Crystal & System & Method & Remark & Result \\
\hline
AlN:Be,Ge (12.5 and 12.5 cat%, respectively), layered hexagonal structure with the layers fixed flat & stress-free, one quasi-random Al36Be6Ge6N48 cell & HSE06 on r2SCAN+rVV10 geometries & this method missed its lab check & computed band gap (counting any defect levels) 3.23 eV \\
polar Pca2₁ ZrO$_{2}$ with cation-site fractions of 6.25% Sc and 6.25% V & stress-free, one quasi-random Zr28Sc2V2O64 cell & HSE06 on r2SCAN+rVV10 geometries & not checked against measurements & computed band gap (counting any defect levels) 3.38 eV \\
Y/Cl co-substituted polar orthorhombic ZrO$_{2}$, Y at 3.12% of the cation sublattice and Cl at 1.56% of the anion sublattice & stress-free, one quasi-random Zr31YO63Cl cell, uniform polarization reversal with the polar and spacer layers swapping roles & HSE06 on r2SCAN+rVV10 geometries & the band's highest image may be no saddle; another path to the same state is lower & computed band gap (at the transition state) 5.85 eV \\
antipolar o-Hf$_{0.5}$Zr$_{0.5}$O$_{2}$ (Pbca) with 12.5% Al cation substitution compensated by 3.12% vacancies on the O sublattice & clamped to the polar phase's (111) plane at -2% biaxial strain, in its own lowest orientation, one quasi-random Hf14Zr14Al4O62 cell & HSE06 on r2SCAN+rVV10 geometries & not checked against measurements & computed band gap (counting any defect levels) 5.40 eV \\
Pca2₁ ZrO$_{2}$ with 6.25% Er on cation sites, compensated by vacancies on 1.56% of O sites & clamped to the polar phase's (001) plane at +2% biaxial strain, in its own lowest orientation, one quasi-random Zr30Er2O63 cell & LDA & not checked against measurements; 4f levels left out & computed band gap (counting any defect levels) 3.34 eV \\
a bilayer of GaSe-type Ga2SSe (Se-Ga-Ga-S from the bottom) on GaSe-type Ga2SSe (S-Ga-Ga-Se from the bottom) in AbbA CbbC stacking & sites lettered from the bottom, anions in capitals & HSE06 on r2SCAN+rVV10 geometries & not checked against measurements & computed band gap 2.66 eV \\
antipolar o-ZrO$_{2}$ (Pbca) with 6.25% Sr cation substitution compensated by 3.12% vacancies on the O sublattice & clamped to the polar phase's (111) plane at 0% biaxial strain, in its own lowest orientation, one quasi-random Zr30Sr2O62 cell & HSE06 on r2SCAN+rVV10 geometries & not checked against measurements & computed band gap (counting any defect levels) 5.28 eV \\
zinc blende Zn0.67Mg0.33O with S on 8.33% of the anion sites & stress-free, one quasi-random Zn32Mg16O44S4 cell & LDA & the same calculation in HSE06 missed its lab check & computed band gap (counting any defect levels) 1.34 eV \\